Simulation summary

When the reaction [C4H9S]* + Co(CO)3(NO) → [C4H9S]Co(CO)2(NO)* + CO at a full inhibitor layer of butanethiol (bound by BuSH → C4H9S* + ½ H2; 6.1 per nm²), less one molecule per cell, on clean copper (111) surface (1.48 nm² supercell) is calculated with optB88-vdW//r2SCAN+rVV10 (remark: not checked against measurements; the top may be a constrained point on the way into the layer), the saddle-point energy relative to the isolated reactants is 0.94 eV and the activation barrier relative to the adsorbed state is 1.59 eV.
When the reaction [C6H5N]H* + Hf(NMe2)4 → [C6H5N]Hf(NMe2)3* + HNMe2 (Hf(NMe2)4 = tetrakis(dimethylamido)hafnium) at a full inhibitor layer of aniline (bound by aniline → C6H6N* + ½ H2; 3.3 per nm²) on clean ruthenium (10-10) surface (0.92 nm² supercell, gas pressure 10 Pa) is calculated with transition-state theory on rev-vdW-DF2//r2SCAN+rVV10 (remark: not checked against measurements; crowded by its periodic images; its electronic state is in doubt; r2SCAN+rVV10's magnetism here may be an artefact; with estimated vibrations), the Arrhenius activation energy at 250 °C, relative to the adsorbed state is 1.41 eV and the log10 of the surface reaction rate constant relative to the adsorbed state, k in s⁻¹, T = 250 °C is -5.3.
When the reaction Si2H6 → SiH2(SiH3)* + H* (with one of the surface's OH pulled off it and onto the Si, so that the unit has no bond to the surface) on OH-terminated amorphous Al2O3 (7.2 OH nm⁻²) (1.11 nm² supercell) is calculated with HSE06-D3(BJ)//r2SCAN+rVV10 (remark: not checked against measurements; a product has no bond to the surface, and might desorb; one patch of a glass that a learned potential made; the slab has a lower form), the energy of the adsorbed products relative to the separated reactants is -0.30 eV.
When the reaction N-H* + MoO2Cl2 → N-MoOCl2(OH)* at a full inhibitor layer of butanethiol (bound by BuSH + NH2* → C4H9S* + NH3; 3.4 per nm²), less one molecule per cell, on Si(100)-(2×1):NH2,H (one pair per dimer, NH2 confined to one side of the dimer row) (1.18 nm² supercell) is calculated with r2SCAN+rVV10, the r‡(H–O) for the reacting atoms is 1.08 Å, the r‡(Mo–N) for the reacting atoms is 2.26 Å and the r‡(N–H) for the reacting atoms is 1.53 Å.
When the reaction Ru(CO)3(tmm·H)* + H2 → RuH(CO)3(tmm·H)* + H* (with that H on an atom that held the fragment) on disordered RuO2 layer on Ru(0001), with 3.8 OH per nm² (a model of ruthenium's native oxide), carrying the product of O-H* + Ru(tmm)(CO)3 → O-Ru(CO)3(tmm·H)* (1.57 nm² supercell, gas pressure 10 Pa) is calculated with transition-state theory on optB88-vdW//r2SCAN+rVV10 (remark: not checked against measurements; its electronic state is in doubt; one patch of a glass that a learned potential made; the product can fall back, so it assumes a further step that takes 1 s; the reference surface relaxed to a lower form; with estimated vibrations), the log10 of the net rate per site in s⁻¹ at 150 °C, ignoring competing reactions is -17.4, the log10 of the net rate per site in s⁻¹ at 250 °C, ignoring competing reactions is -16.2, the log10 of the net rate per site in s⁻¹ at 350 °C, ignoring competing reactions is -15.4 and the log10 of the net rate per site in s⁻¹ at 450 °C, ignoring competing reactions is -14.8.
We ran transition-state theory on ωB97M-V//r2SCAN+rVV10 on the reaction O-H* + Cu(dmap)2 → O-Cu(dmap)* + Hdmap (Cu(dmap)2 = bis(1-dimethylamino-2-propoxo)copper) at a full inhibitor layer of (dimethylamino)trimethylsilane (bound by SiMe3(NMe2) + H* → SiC3H9* + C2H7N; 2.8 per nm²), less one molecule per cell, on OH-terminated amorphous SiO2 (4.1 OH nm⁻²) (1.45 nm² supercell, gas pressure 10 Pa) (remark: not checked against measurements; an unconfirmed saddle; one patch of a glass that a learned potential made; the slab has a lower form; with estimated vibrations) and found that its log10 of the net rate per site in s⁻¹ at 150 °C, ignoring competing reactions is 0.3, its log10 of the net rate per site in s⁻¹ at 250 °C, ignoring competing reactions is 0.4 and its log10 of the net rate per site in s⁻¹ at 350 °C, ignoring competing reactions is 0.0.
We ran transition-state theory on HSE06-D3(BJ)//r2SCAN+rVV10 on the reaction Ru(PhEt)(Et-chd) → Ru(PhEt)* + Et-chd (Ru(PhEt)(Et-chd) = (1-ethyl-1,4-cyclohexadiene)(ethylbenzene)ruthenium) on amorphous WO3 slab with a surface OH density of 4.1 per nm², modeling the native oxide on tungsten (1.46 nm² supercell, gas pressure 10 Pa) (remark: r2SCAN+rVV10 missed its lab check on sticking probabilities; a lower path may exist; an upper limit; from a constrained structure, not a true saddle; its electronic state is in doubt; one patch of a glass that a learned potential made; with estimated vibrations) and found that its log10 of the reactive sticking coefficient at 250 °C is -7.3.
When the reaction Ru(tmm)(CO)3 → Ru(tmm)(CO)2* + CO* (Ru(tmm)(CO)3 = tricarbonyl(trimethylenemethane)ruthenium) at a full inhibitor layer of benzoic acid (bound by PhCOOH → C7H5O2* + ½ H2; 5.6 per nm²), less one molecule per cell, on bare TiN(100) (1.78 nm² cell, gas at 10 Pa) is calculated with transition-state theory on rev-vdW-DF2//r2SCAN+rVV10 (remark: not checked against measurements; from a constrained structure, not a true saddle; other bonds change too; the final products' energy is unknown; with estimated vibrations), the log10 of the net rate per site in s⁻¹ at 150 °C, ignoring competing reactions is -50.8, the log10 of the net rate per site in s⁻¹ at 250 °C, ignoring competing reactions is -41.6 and the log10 of the net rate per site in s⁻¹ at 350 °C, ignoring competing reactions is -35.3.
When Hf(NO3)4 adsorbed on a full inhibitor layer of aniline (bound by aniline + OH* → C6H6N* + H2O; 4.2 per nm²), less one molecule per cell, on OH-terminated amorphous HfO2 (6.7 OH nm⁻²) (1.19 nm² supercell) is calculated with transition-state theory on HSE06-D3(BJ)//r2SCAN+rVV10 (remark: not checked against measurements; one patch of a glass that a learned potential made; with estimated vibrations), the Arrhenius E_des for intact molecular desorption at 250 °C is 0.67 eV, the log10[k_des,mol (s⁻¹)] at 150 °C is 9.7, the log10[k_des,mol (s⁻¹)] at 250 °C is 11.2 and the log10[k_des,mol (s⁻¹)] at 350 °C is 12.2.
When the reaction HfCp(NMe2)3 → Hf(C5H5)(NMe2)2* + NMe2* (HfCp(NMe2)3 = (cyclopentadienyl)tris(dimethylamido)hafnium) on hydroxylated h-La2O3(0001) with 10.0 OH nm⁻² (1.20 nm² supercell) is calculated with ωB97M-V//r2SCAN+rVV10 (remark: not checked against measurements; the slab has a lower form; the surface has many forms, and lower ones may exist), the energy of the adsorbed products relative to the separated reactants is -2.18 eV.
We ran transition-state theory on rev-vdW-DF2//r2SCAN+rVV10 on MoCl5 adsorbed on a full inhibitor layer of benzenethiol (bound by PhSH → C6H5S* + ½ H2; 2.0 per nm²), less one molecule per cell, on clean tungsten (110) surface (1.48 nm² supercell, gas pressure 10 Pa) (remark: not checked against measurements; with estimated vibrations) and found that its log₁₀ of the equilibrium fractional surface coverage of the undissociated molecule at 400 °C, reactions excluded is 0.0.
When the reaction Ru(dmbd)(CO)3 → Ru(dmbd)(CO)2* + CO (Ru(dmbd)(CO)3 = tricarbonyl(2,3-dimethylbutadiene)ruthenium) on β-Si3N4(0001) with 6.0 Si-H and 6.0 NH per nm² (1.50 nm² cell, gas at 10 Pa) is calculated with transition-state theory on optB88-vdW//r2SCAN+rVV10 (remark: not checked against measurements), the log10 of the first-order rate constant for desorption of the gaseous product in s⁻¹ at 250 °C is 13.0.